Computed values

At the PBEsol on HSE06 geometries level, Hf on the Si site next to the O self-interstitial in quartz (silica) in P3_221 (charge -1, spin 1/2, about C1 symmetry, nucleus: Si with 4 O at 1.59 to 1.63 Å, 2.96 Å from the atom with the most spin) (remark: the isotropic part lacks core polarization) shows an isotropic part of the ²⁹Si hyperfine tensor of 1.35 MHz and an axial spin-dipolar term b of the ²⁹Si A-tensor (A∥ = a_iso + 2b) of -0.41 MHz.